AlN (aluminum nitride), N_Al, spin-polarized, total moment 1 μB at charge state -1 and 2 μB at charge state -2
functional: r²SCAN
generalised configuration coordinate offset ΔQ between the -1 and -2 charge states: 5.02 amu^½ Å
max. atomic displacement, -1/-2: 0.98 Å

diamond cubic Si in Fd-3m, As on Si's site next to a vacancy of Si, net spin 0 μB at charge +1 and 1 μB at charge 0
functional: r²SCAN
generalised configuration coordinate offset ΔQ between the +1 and 0 charge states: 3.48 amu^½ Å
max. atomic displacement, +1/0: 0.33 Å

monoclinic ZrO2 in P2_1/c, No. 14, Re_Zr, spin-polarized, total moment 1 μB at charge state -2 and 0 μB at charge state -3
functional: r²SCAN
remark: one charge is never the lowest (negative U); the spin is unsure
generalised configuration coordinate offset ΔQ between the -2 and -3 charge states: 6.95 amu^½ Å
max. atomic displacement, -2/-3: 0.74 Å

β-Si3N4, Au_Si, spin-polarized, total moment 2 μB at charge state +1 and 1 μB at charge state 0
functional: DD-r2SCAN
remark: the spin is unsure
generalised configuration coordinate offset ΔQ between the +1 and 0 charge states: 0.96 amu^½ Å
max. atomic displacement, +1/0: 0.09 Å

monoclinic HfO2, Hf_i, spin-polarized, total moment 0 μB at charge state +4 and 1 μB at charge state +3
functional: HISS
remark: an unsure charge correction
generalised configuration coordinate offset ΔQ between the +4 and +3 charge states: 1.91 amu^½ Å
max. atomic displacement, +4/+3: 0.09 Å

4H-SiC, v_C, k configuration on the C sublattice, M(q = 0) = 0 μ_B, M(q = -1) = 1 μ_B
functional: r²SCAN
remark: one charge is never the lowest (negative U)
generalised configuration coordinate offset ΔQ between the 0 and -1 charge states: 2.48 amu^½ Å
max. atomic displacement, 0/-1: 0.29 Å

alpha-quartz SiO2, P_Si–v_O pair, N↑ − N↓ equivalent to 1 μB at q = 0 and 0 μB at q = -1, higher-lying local minimum at q = -1
functional: HSE
generalised configuration coordinate offset ΔQ between the 0 and -1 charge states: 2.93 amu^½ Å
max. atomic displacement, 0/-1: 0.35 Å

zinc-blende Si0.5Ge0.5, H_i, ordered-alloy cell, spin magnetization 0 μB with defect charge +1 and 1 μB with defect charge 0, defect charge 0 taken in a metastable atomic arrangement
functional: HSE
remark: one charge is never the lowest (negative U)
generalised configuration coordinate offset ΔQ between the +1 and 0 charge states: 1.14 amu^½ Å
max. atomic displacement, +1/0: 0.09 Å

sapphire (Al2O3), Sb_Al, spin-polarized, total moment 0 μB at charge state 0 and 1 μB at charge state -1
functional: DD-r2SCAN
generalised configuration coordinate offset ΔQ between the 0 and -1 charge states: 4.43 amu^½ Å
max. atomic displacement, 0/-1: 0.36 Å

β-Ga2O3 in C2/m, interstitial N, net spin 2 μB at charge +1 and 1 μB at charge 0, in a metastable form at charge +1
functional: HSE
generalised configuration coordinate offset ΔQ between the +1 and 0 charge states: 2.59 amu^½ Å
max. atomic displacement, +1/0: 0.21 Å

an O vacancy near the interface of monoclinic HfO2(001) on amorphous SiO2, 3.5 Å into the amorphous SiO2 from interface 2, at a site bonded to 2 Si
functional: HSE
remark: one site in one model; includes a wider rearrangement of the stack; this method missed its lab check; includes rebonding
mass-weighted structural difference between the equilibrium geometries in charge states +2 and 0: 20.7 amu^½ Å

GaN (gallium nitride), Si_N, N↑ − N↓ equivalent to 1 μB at q = +2 and 2 μB at q = +1, higher-lying local minimum at q = +1
functional: HSE
remark: it has rearranged away from the named sites; one charge is never the lowest (negative U); the same atoms are lower as another defect
generalised configuration coordinate offset ΔQ between the +2 and +1 charge states: 3.11 amu^½ Å
max. atomic displacement, +2/+1: 0.31 Å